Formula & Space group & Case & Functional & Remark & Base-10 logarithm of the solid solubility of sulfur at 100 °C in atoms per matrix atom & Base-10 logarithm of the solid solubility of sulfur at 400 °C in atoms per matrix atom & Base-10 logarithm of the solid solubility of sulfur at 800 °C in atoms per matrix atom \\
\hline
aluminium & Fm-3m, no. 225 & S–vacancy complex, vacancies in thermal equilibrium, H2S and H2 partial pressures of 1 bar each, neglecting compound formation & PBEsol on rescaled r²SCAN geometries & not checked against measurements & -8.4 & -5.0 & -3.3 \\